{"formula": "low-cristobalite SiO2(101) bearing 4.9 OCH3/nm²", "case": "one impact of a neutral 25 eV Ar atom, normal incidence, aimed 0.1 Å from the highest Si atom, on a line passing 1.24 Å from H 1.9 Å above the top and 1.33 Å from C 0.8 Å above the top, slab at 0 K", "xc": "PBEsol on r2SCAN geometries", "remark": "not checked against measurements; one trajectory, not a mean", "E_final − E_initial (relaxed slab + outgoing species at rest vs. untouched slab + free projectile) [eV]": 0.29}
{"formula": "clean TiN(100) surface", "case": "one impact of a neutral 25 eV F atom, perpendicular impact, aimed 1.08 Å laterally from a surface N at the very top and 1.12 Å from a Ti atom 0.2 Å beneath the top, 0 K slab", "xc": "r2SCAN+rVV10 on r2SCAN geometries", "remark": "not checked against measurements; one trajectory, not a mean", "post-impact energy change, relaxed slab holding the F plus departed species at rest, referenced to the pristine slab plus free projectile [eV]": -5.44}
{"formula": "adsorbate-free amorphous Al2O3", "case": "one impact of a neutral 25 eV Ar atom, at normal incidence, lateral offsets 0.83 Å from O (1.5 Å down from the top) and 1.21 Å from Al (1.9 Å down from the top), surface at 0 K", "xc": "RPBE on r2SCAN geometries", "remark": "not checked against measurements; one trajectory, not a mean; a learned potential made the glass", "E_final − E_initial (relaxed slab + outgoing species at rest vs. untouched slab + free projectile) [eV]": 1.58}
{"formula": "initially adsorbate-free p(2×2) asymmetric-dimer Si(100) slab with F added at an areal density of 13.5 nm⁻²", "case": "one impact of a neutral 25 eV Kr atom, along the normal, straight-in line passing 0.72 Å from F (z = +1.0 Å) and 1.81 Å from Si (z = −0.2 Å), z from the top, slab at 0 K", "xc": "r²SCAN", "remark": "not checked against measurements; a longer run might end differently; one trajectory, not a mean", "E_final − E_initial (relaxed slab + outgoing species at rest vs. untouched slab + free projectile) [eV]": 1.71}
{"formula": "β-Si3N4(0001) with 6.0 OH and 6.0 NH per nm²", "case": "one impact of a neutral 50 eV Ar atom, incident along the normal, on a line that passes 1.51 Å from H 1.1 Å above the top and 0.44 Å from H 0.5 Å above the top, slab at 0 K", "xc": "r2SCAN+rVV10 on r2SCAN geometries", "remark": "not checked against measurements; a longer run might end differently; one trajectory, not a mean", "E_final − E_initial (relaxed slab + outgoing species at rest vs. untouched slab + free projectile) [eV]": 4.60}
{"formula": "p(2×1)-O/Mo(110) with O at 0.5 ML in 3-fold hollow sites", "case": "one impact of a neutral 50 eV Ar atom, incident along the normal, on a line that passes 0.97 Å from Mo 0.1 Å below the top and 1.70 Å from Mo at the top, slab at 0 K", "xc": "r²SCAN", "remark": "not checked against measurements; a longer run might end differently; one trajectory, not a mean", "E_final − E_initial (relaxed slab + outgoing species at rest vs. untouched slab + free projectile) [eV]": 0.29}
{"formula": "surface-fluorinated monoclinic HfO2(-111) (F areal density 18.3 nm⁻²)", "case": "one impact of a neutral 50 eV Ar atom, normal incidence, aimed 0.1 Å from the highest Hf atom, on a line passing 0.54 Å from an F 1.8 Å above the top and 0.10 Å from an Hf at the top, slab at 0 K", "xc": "r²SCAN", "remark": "not checked against measurements; one trajectory, not a mean", "E_final − E_initial (relaxed slab + outgoing species at rest vs. untouched slab + free projectile) [eV]": 7.93}